Br2Cs3ORb in No. 71 by DFT-PBEsol -> elastic-constant Debye temperature TD 114.5 K
Cu4SSe4Sr4Te in No. 2 by DFT (LDA) (remark: doubtful: it includes the strain energy of another functional's geometry) -> formation energy from the elements -1.10 eV atom⁻¹
ThRhAs in P-43m by MS2 -> 589 nm reflectivity 52.69 %, n(589 nm) 3.289, imaginary refractive index (589 nm) 3.068, n(193 nm) 1.268, imaginary refractive index (193 nm) 2.300
SrPb5Se6 in C2/m, on the lattice of SrCa5Se6 by HSE12 -> calculated direct gap Eg,dir 1.309 eV
CrHf3N6Ta2 in No. 12, on the lattice of Ta2W3CrN6 by DFT-r2SCAN -> density of states N(E) averaged over approximately EF ± 0.4 eV 0.323 states/eV per atom
Al2Fe3Ga in No. 123 by DFT-r2SCAN (remark: doubtful: it relaxed to a cell whose proportions differ from the given one's by over 8%) -> formation energy from the elements -0.09 eV atom⁻¹
Ba2CdSrTe4 in No. 74, Imma order with 46% unlike pairs by DFT-PBEsol -> atomic volume 36.6 Å³ per atom
Cu2GeHgSe3Te in No. 8 by DFT-r2SCAN -> shortest Cu–neighbor distance in the first coordination shell 2.407 angstrom, longest Cu–X distance (X = first-shell neighbor) 2.556 angstrom
Al3Rh in No. 194 by PET-MAD-S 1.6 (machine-learned potential) -> bulk elastic modulus 131 GPa
La6WO12 in R-3 by DFT-HSE06 -> calculated band gap 4.68 eV
CrIr6Sc in No. 123 by mTASK -> calculated band gap 0.00 eV
Mn3O8SbZn2 in No. 166 by DFT-r2SCAN (remark: not the ground state) -> atomic volume 11.6 Å³ per atom